1. clean GaAs(110), neutral O atom on As's site, 1.35 nm² cell: r2SCAN+rVV10 (remark: includes a rearrangement of the surface; the dopant has lost some of that site's bonds) Bader charge of O in the first subsurface layer -1.30 e
2. alpha-As₂Se₃, oxygen interstitial defect: r2SCAN+rVV10 (remark: the guest may have taken a host atom's site) Q_Bader(O), q = +2 -1.16 e